Calculations on the point defect Ge_As (next to 4 Ga) in ordered In0.375Ga0.625As (Fmm2) (1/16 substitution) with LDA (remark: doubtful: it includes the strain energy of another functional's geometry) yield a substitution energy of 1.05 eV.
With SevenNet-0 (machine-learned potential), we obtain for TaW2Mo2Si10 (I4/mmm) a Voigt–Reuss–Hill shear modulus of 64.72 GPa, an aggregate Young's modulus Y (VRH) of 175.5 GPa, an elastic constant C11 of 267.8 GPa, an elastic constant C12 of 157.5 GPa, an elastic constant C13 of 145.3 GPa and an elastic constant C33 of 420.4 GPa.
With HISS, we obtain for MgPdF6 (R-3) a calculated band-gap energy of 5.29 eV.
With GAM, we obtain for a (101) slab of Tl2SeBr6 (I4/m) (17.7-Å-thick slab) (remark: doubtful: it includes the strain energy of another functional's geometry) a γ_surf of 0.06 J/m2.
Calculations on Cs substituting for Rb in RbTlIn2Cl4 (P2/m) (1 in 4) with HSE06 yield a substitution energy of -0.03 eV.
With HSE06, we obtain for a (10-10) slab of CdGa2HfO6 (P-3m1) (11.9-Å-thick slab) an E_vac − E_CBM of 3.71 eV.
Calculations on a neutral Ag vacancy in AgCu7 (P2/m) (32-atom cell, Cu-rich) with optPBE-vdW (remark: doubtful: it includes the strain energy of another functional's geometry) yield a formation energy E_f of 0.48 eV.
Calculations on the (11-20) surface of UAuSn (P63/mmc) (10.0 Å film) with N12 yield a WF of 3.57 eV.
Calculations on the point defect Ta_Zn in wurtzite ZnTe (P63mc) (1/18 substitution) with DSH yield a cell spin magnetic moment of 3 Bohr magnetons and a largest local magnetic moment (spin contribution) of 1.650 Bohr magnetons.
With HSE06, we obtain for Zn3STe2 (P63mc) a lattice parameter a of 4.178 angstrom and a unit-cell edge length c of 20.57 angstrom.
Calculations on Ca4Hf4Ge4O19Cl (C2) with r2SCAN yield a lattice parameter a of 14.38 angstrom, a b lattice parameter of 9.224 angstrom and a unit-cell edge length c of 6.729 angstrom.
With r2SCAN, we obtain for Sc5Pt4Ga (P4/mmm) a density of states within about 0.2 eV of the Fermi energy of 0.534 states/eV per atom.
With optB86b-vdW, we obtain for the point defect O_i⁰ in Ca3YAu4 (Im-3m) (32-atom supercell) a density of states within about 0.4 eV of the Fermi energy of 0.588 states/eV per atom.
Calculations on a (010) slab of La3FeAu (C2/m) (7.7-Å-thick slab) with r2SCAN yield a density of states within about 0.2 eV of the Fermi energy of 0.991 states/eV per atom, a near-E_F spin polarization of -10.63 % and a largest local magnetic moment (spin contribution) of 1.707 Bohr magnetons.
With r2SCAN, we obtain for a neutral P vacancy (site 5 of 5) in In2Al4P5As (P3m1) (48-atom cell) an avg. 1NN radial relaxation around the defect (+ outward, − inward) of -0.149 angstrom and a largest host-atom relaxation distance of 0.326 angstrom.
Calculations on the point defect Pd_Ga⁰ in Pd3Cu3Ga2 (Pmmm) (32-atom supercell, elemental reference states) with vdW-DF3-opt1 (remark: doubtful: it includes the strain energy of another functional's geometry) yield a formation energy E_f of 0.66 eV.
With HSE06, we obtain for the point defect V_Pt⁰ (6-fold site) in La2Pt6Pd2P (Cm) (33-atom supercell, elemental reference states) (remark: doubtful: it includes the strain energy of another functional's geometry) a formation energy E_f of 1.30 eV.
Calculations on a neutral Sn vacancy (site 1 of 4) in MgLa2Sn9 (P4/mmm) (24-atom cell, from the pure elements) with optB86b-vdW (remark: doubtful: it includes the strain energy of another functional's geometry) yield a formation energy E_f of 0.61 eV.
Calculations on a sheet of SiSbTe3 (R-3) (4 layers) with r2SCAN+D3(BJ) yield an energy of cleavage of 0.32 J/m2.
Calculations on a neutral O interstitial in Mg3Y3Rh2Zn (P31m) (27-atom cell) with PBEsol yield a density of states within about 0.4 eV of the Fermi energy of 0.597 states/eV per atom.
Calculations on the point defect V_O⁰ (site 2 of 2) in α-CuP2O4H4 (44-atom supercell) with rVV10 yield a cell spin magnetic moment of 4 Bohr magnetons and a largest local magnetic moment (spin contribution) of 0.660 Bohr magnetons.
With HSE06, we obtain for Fr2MoOCl5 (I4mm) a calculated largest eigenvalue gap in the neighborhood of the Fermi level of 2.691 eV, a calculated HOMO-LUMO gap of 2.691 eV and a largest local magnetic moment (spin contribution) of 0.499 Bohr magnetons.
Calculations on Au substituting for Hg (site 2 of 2) in CuHg2AlS4 (I-4) (1 in 10) with HLE16 yield a cell spin magnetic moment of 1 Bohr magnetons and a largest local magnetic moment (spin contribution) of 0.134 Bohr magnetons.
With HSE06, we obtain for the point defect Cl_O in GaPOS3 (P1) (x_Cl = 25%) a lattice parameter a of 5.521 angstrom, a b lattice parameter of 5.695 angstrom, a unit-cell edge length c of 5.674 angstrom, an average distance from the dopant site to its nearest neighbor of 2.192 angstrom and an atomic volume change ΔΩ/Ω_0 of 4.579 %.